[r2SCAN+rVV10] RbNbTe2 [#194]: heat of formation = -0.77 eV atom⁻¹
[r2SCAN] (NF3)(CF4) [#8]: heat of formation = -1.34 eV atom⁻¹